DFT results

With GFN1-xTB (tight binding), we obtain for WMoSSe3 (Cm, No. 8) (biaxial ε_∥ = -0.8%, (100) plane) (remark: doubtful) a m_e* of 0.79 mₑ.